With DD-RSH-CAM, we obtain for Re incorporated on the Al sublattice in InAlP$_2$ [P$\bar{4}$m2] a shortest Re–P separation, defect charge -1 of 2.31 Å and an off-center distance of the Re dopant, charge state -1 of 0.13 Å.